Computed values

Crystal & System & Functional & Remark & Result \\
\hline
amorphous HfO2 on amorphous SiO2 & Hf atom (bonded to 8 O at 2.10 to 2.42 Å; 4.6 Å from the defect's centre; 2.0 Å into the amorphous HfO2 from the interface) at interstitial O (charge +2; 5.4 Å into the amorphous HfO2 from the interface) in a stack & PBEsol ΔSCF on HSE06 geometries & atoms' shifts narrowly missed their lab check; one small model of the interface; includes a wider rearrangement of the stack; the frozen core made Hf's shifts 21% too large in test molecules & Hf 4f binding energy shift with respect to the same atom without the defect 0.10 eV; initial-state contribution to the Hf 4f core-level shift relative to the same atom without the defect 0.13 eV; final-state relaxation contribution to the Hf 4f BE shift vs. the same atom with no defect -0.03 eV \\
amorphous In3GaZn2O8 capped with amorphous HfO2 & Hf atom (bonded to 5 O at 1.99 to 2.18 Å and 1 Zn at 3.06 Å; 2.0 Å from the defect's centre; at the interface) at an O vacancy (charge 0; 0.1 Å into the amorphous HfO2 from the interface) in a stack & PBEsol ΔSCF on HSE06 geometries & atoms' shifts narrowly missed their lab check; one small model of the interface; the frozen core made Hf's shifts 21% too large in test molecules & Hf 4f binding energy shift with respect to the same atom without the defect -0.08 eV; initial-state contribution to the Hf 4f core-level shift relative to the same atom without the defect 0.29 eV; final-state relaxation contribution to the Hf 4f BE shift vs. the same atom with no defect -0.37 eV \\
film of HfO2 on SiO2-covered Si(001) & Hf atom (bonded to 6 O at 2.02 to 2.31 Å; 2.2 Å from the defect's centre; 1.3 Å into the amorphous HfO2 from the SiO2/HfO2 interface nearest the channel's upper face) at an O vacancy (charge +2; 0.1 Å into the amorphous HfO2 from the SiO2/HfO2 interface nearest the channel's upper face) in a stack & HSE06 ΔSCF & atoms' shifts narrowly missed their lab check; one small model of the interface; includes a wider rearrangement of the stack; atoms move off their sites; without the defect, a final state kept from drawing electrons into an empty level; a final state kept from drawing electrons into an empty level; the frozen core made Hf's shifts 21% too large in test molecules & Hf 4f binding energy shift with respect to the same atom without the defect 0.41 eV \\